Simulation summary

Compound  Symmetry  Case  Method  Remark  Result
amorphous oxide of In and Zn in the atomic ratio 1:3  -  O atom (neighbours Zn at 1.92 Å (which has 3 O), Zn at 1.99 Å (4 O), Zn at 2.02 Å (4 O), In at 2.20 Å (6 O); 2.75 Å from the defect) at an O vacancy (charge +1; the missing O was bonded to 1 In and 3 Zn; nearest metals Zn at 1.6 Å, In at 2.1 Å, Zn at 2.1 Å, Zn at 2.5 Å and Zn at 3.1 Å)  LAK on r2SCAN geometries  not checked against measurements; a learned potential made the glass; it may ionize in a larger cell; this form is never the stable one in HSE06  oxygen-17 isotropic hyperfine coupling (HFC) -40.8 MHz; smallest-magnitude principal value of the ¹⁷O hyperfine tensor -33.0 MHz; ¹⁷O hyperfine tensor eigenvalue of second-largest magnitude -33.2 MHz; oxygen-17 principal hyperfine parameter A of largest magnitude -56.0 MHz
Mg/Nb co-doped tetragonal ZrO2 (P42/nmc) with 3.12% Mg and 6.25% Nb on the cation sites  -  0 GPa, Zr29Nb2MgO64 quasirandom supercell, single configuration  PBEsol  not checked against measurements  shortest pseudocubic lattice parameter 5.061 Å; pseudocubic lattice parameter b_pc, with a_pc ≤ b_pc ≤ c_pc 5.061 Å; largest of the three pseudocubic cell lengths 5.177 Å
gas-phase ion-pair formation e⁻ + HfEtCl → HfCl⁺ + C2H5⁻ + e⁻  -  -  B2GP-PLYP-D3(BJ)//ωB97X-D3(BJ)  not checked against measurements; the spin-orbit correction may lower a closed shell slightly too much  0 K thermochemical threshold energy 10.26 eV
the reaction Ru(EtCp)(dmpd)* → Ru(CH3C(CH)CHC(CH2)CH3)(EtCp)* + H* on Ru(0001) precovered with 5.0 H per nm²  -  1.59 nm² cell, dmpd: 2,4-dimethylpentadienyl  r2SCAN+rVV10//rev-vdW-DF2  the same calculation in rev-vdW-DF2 missed its lab check on clean surfaces' barriers; the search may have missed a lower arrangement of the layer  activation energy from the adsorbed reactant 0.35 eV; ΔE_a,app (covered − clean), with gas-phase reference states 0.14 eV
zinc blende AlN with Zn on 25% of the cation sites and Si on 25% of the cation sites  -  stress-free, one quasi-random Al24Zn12Si12N48 cell  HSE06 on r2SCAN+rVV10 geometries  not checked against measurements  VBO vs. wurtzite phase, anion-site alignment -0.05 eV; conduction band minimum relative to that of the wurtzite phase, anion-aligned -0.47 eV
methylated amorphous SiO2 as a model for SiOCH, with 2.8 Si–CH3 nm⁻² and 1.4 OH nm⁻²  -  reaction O-H* + SiMe2(nOct)(NMe2) → O-SiMe2(nOct)* + HNMe2 (SiMe2(nOct)(NMe2) = (dimethylamino)dimethyl(octyl)silane), at a gas pressure of 10 Pa, in a 2.90 nm² simulation cell  transition-state theory on ωB97M-V//r2SCAN+rVV10  r2SCAN+rVV10 missed its lab check on sticking probabilities; one patch of a glass that a learned potential made; the slab may have a lower form  activation energy of the reaction from the adsorbed state, from the local Arrhenius slope at 250 °C 0.65 eV; log10 of the forward rate constant from the adsorbed state (s⁻¹) at 250 °C 5.4; lg(k_rev/s⁻¹), T = 250 °C -0.8; log10 of the reaction probability at 250 °C -5.2
Mo substituting for Si at the coincidence interface of tetragonal MoSi2(110) with Si-terminated 3C-SiC(111)  -  4:9 surface-cell coincidence at 0.1° rotation, SiC strained by -2% and -2.3%, one antisite atom per 0.71 nm²  RPBE  not checked against measurements; an idealized interface, with no sites tried inside the SiC  segregation energy at the most stable site, relative to a substitutional site in bulk MoSi2 (negative = favorable segregation) -3.31 eV
tantalum- and nitrogen-doped HfO2 in the nonpolar Pbcn o-phase (6.25% of cation sites and 3.12% of anion sites, respectively)  -  0 GPa, Hf30Ta2O62N2 quasirandom supercell, single configuration  HSE06 on r2SCAN+rVV10 geometries  not checked against measurements  E_HOMO − E_HOMO(polar Pca2_1 phase), anion-aligned 0.01 eV; ΔE_C relative to the polar Pca21 phase (aligned at the anions) 0.18 eV
Ge(100)-(2×1), with one H on each dimer atom  -  band of the Mo-Cl stretch of Cl bonded to Mo (mixed with the skeletal bend at Mo bonded to Cl, Ge and two O; one mode per cell) at the reacting site after the step Ge-H* + MoO2Cl2 → Ge-MoO2Cl* + HCl, 1.3 nm² cell  r2SCAN+rVV10  not checked against measurements; this method's intensities are noisy on Si and Ge, and weak ones by twofold or more; the product may have lower forms  surface-normal component of the infrared intensity per cell 7.0 km/mol
ion-pair dissociation of gaseous Ir(OAc) into Ir⁺ and OAc⁻ by electron impact  -  -  ωB97M-V//ωB97X-D3(BJ)  not checked against measurements; a ground state's spin is unsure  0 K thermochemical threshold energy 8.90 eV
adsorbate-free Co(0001) surface  -  ordered monolayer of the alcohol C8H18O (R-OH → RO* + ½ H2, R = octyl), 3.81 molecules per square nanometre, with 1 in the computational cell  BEEF-vdW on rev-vdW-DF2 geometries  not checked against measurements  ΔE_rxn per molecule (vs uncoated surface + gas, negative if favourable) -1.06 eV; work function Φ of the uncoated substrate 5.14 eV
clean (100) surface of TiN  -  reaction MoCl5 → MoCl4* + Cl* at a full inhibitor layer of hexanethiol (bound by HexSH → C6H13S* + ½ H2; 5.6 per nm²), less one molecule per cell,, at a gas pressure of 10 Pa, in a 1.78 nm² simulation cell  transition-state theory on optB88-vdW//r2SCAN+rVV10  not checked against measurements; from a constrained structure, not a true saddle; the inhibitors move aside, over an unknown barrier; the top may be a constrained point on the way into the layer; with estimated vibrations  log10 of the reaction probability at 400 °C -1.8
amorphous InGaZnO4 (cooled at 270 K/ps)  -  O atom (bonded to 1 In, 1 Ga and 1 Zn; 3.74 Å from the defect) at interstitial H (charge -1; as a hydroxyl; nearest metals Zn at 2.3 Å, In at 2.5 Å, In at 2.6 Å, In at 2.7 Å and In at 2.9 Å)  HSE06 on r2SCAN geometries  such values missed their lab check; a learned potential made the glass; metals trap two of the electrons, and in HSE06 such forms are almost never as stable as charge +1  oxygen-17 quadrupolar coupling C_Q 5.17 MHz
amorphous HfO2 with 6.7 OH per nm²  -  tricarbonyl(trimethylenemethane)ruthenium adsorbed on a full inhibitor layer of acetic acid (bound by AcOH + OH* → C2H3O2* + H2O; 6.7 per nm²), 1.19 nm² cell  optB88-vdW//r2SCAN+rVV10  not checked against measurements; one patch of a glass that a learned potential made  adsorption energy for molecular (undissociated) adsorption, negative if favorable -0.82 eV
amorphous Al2O3 surface with F at an areal density of 7.2 atoms/nm²  -  surface Al atom (bonded to F and 3 O; 1.6 Å below the adsorbate-free surface's top heavy atom) beside intact adsorbed H2O, surface coverage 0.90 nm⁻²  HSE06 ΔSCF on r2SCAN+rVV10 geometries  its lab check passed, but had no case like this; one small patch, and a learned potential made the glass; the surface is metastable, as it has a lower form; its calibration, in a metal, may not carry over; a bond of the surface opens  Al 2p3/2 binding energy (referenced to the vacuum level of the adsorbate-free surface, calibrated to one measured line) 81.09 eV
bixbyite In2O3  Ia-3  P on O's site, charge +5, P relaxed off the site, like an interstitial beside a vacancy, no free-carrier scattering  r2SCAN + T-matrix and Boltzmann transport  this method missed its lab check on dopants that give free carriers; the defect's scattering is probably a little low; may not be converged in the phonon mesh; rough, as an atom is too loosely held to be harmonic  number density of defects degrading the 300 K lattice thermal conductivity by 10% 3.8e+18 cm^-3; number density of defects degrading the 300 K lattice thermal conductivity by 50% 5.8e+19 cm^-3
C2H4 neutral loss (Ru(C2H4)(CO)4⁻ → Ru(CO)4⁻, gas phase)  -  -  ωB97M-V//ωB97X-D3(BJ)  not checked against measurements  0 K dissociation energy -0.01 eV
the second intermediate in the aqueous cleavage of the Si-N bond of Si(NH2)2F-NHSiH3 (a cluster model of silicon nitride) by OH⁻  -  2 further explicit waters, etchant at 1 mol/L, associative path; at this point: adduct  B3LYP-D4/C-PCM  -  Si(central)–N(leaving) bond length 2.179 Å; silicon–oxygen distance in the new bond 1.651 Å; bond angle between the newly attached and departing groups 87 degrees
gas-phase dissociative electron attachment e⁻ + Mo(EtCp)(NO) → Mo(NO) + EtCp⁻  -  -  r2SCAN-D4//ωB97X-D3(BJ)  not checked against measurements; a ground state's spin is unsure  0 K thermochemical threshold energy 1.82 eV
Ru-for-Al substitution at the (211) twin boundary in θ-CuAl2  -  area per solute atom of 0.74 nm²  RPBE  not checked against measurements  Rice-Wang strengthening energy per solute atom (positive = strengthening, negative = embrittling), solute left at its as-cleaved site 1.15 eV
reaction Ru(tmm)* → Ru* + tmm* on Al-terminated RuAl(100)  -  tmm: trimethylenemethane  harmonic transition-state theory on r2SCAN+rVV10//rev-vdW-DF2  the same calculation in rev-vdW-DF2 missed its lab check on barriers  lg(k_fwd/s⁻¹) at 200 °C -7.4; lg(k_fwd/s⁻¹) at 300 °C -4.1; lg(k_fwd/s⁻¹) at 400 °C -1.7; log10 of the reverse rate coefficient in s⁻¹ per surface site at 300 °C, for unit coverages of the reacting species 0.2
Lu-doped wurtzite AlN with Lu on 8.33% of cation sites  -  (0001) thin film under +2% biaxial strain, one quasirandom Al44Lu4N48 supercell  r2SCAN+rVV10  -  mean q_B(Al) 2.49 e; mean q_B(Lu) 1.95 e; mean q_B(N) -2.45 e
amorphous oxide of In and Zn in the atomic ratio 1:1  -  Zn atom (bonded to 4 O; 3.40 Å from the defect) at interstitial H (charge -1; as H on metal; nearest metals Zn at 1.7 Å, In at 1.8 Å, Zn at 2.7 Å, Zn at 2.8 Å and Zn at 2.8 Å)  HSE06 on r2SCAN geometries  such values missed their lab check; a learned potential made the glass; usually not the lowest form at this charge  ⁶⁷Zn NMR quadrupolar coupling parameter C_Q 20.1 MHz
the reaction MoCp(CO)2(NO)* → MoCp(CO)(NO)* + CO* on Mo(110) precovered with 1.7 (Cp) per nm²  -  1.75 nm² cell  RPBE//rev-vdW-DF2  an adsorbed state may be short-lived; it may split as it lands  activation energy from the adsorbed reactant 0.34 eV